Formula, Symmetry, Theory, Au magnetic moment [Bohr magnetons]
hexagonal AuSc4GeC2, "P-6m2, no. 187", r2SCAN, 0.03